Simulation summary

- Ta2Re2S3Te5 [P3m1]: HSE06 hybrid DFT electronic DOS in a window of about ±0.4 eV centered on the Fermi energy 0.340 states/eV per atom, spin polarisation in the vicinity of the Fermi level 21.12 %
- PbSn2ZnTe4 [P2/m]: r2SCAN meta-GGA ⟨d⟩ from the Te site to its 6 NNs 3.135 Å
- Ba3Ni2O6 [I4/mmm], -0.8% biaxial strain parallel to (100): r2SCAN meta-GGA volume 14.8 Å³ per atom
- ZrFeGa5 [P4/mmm]: GGA-PBEsol electronic DOS in a window of about ±0.2 eV centered on the Fermi energy 0.356 states/eV per atom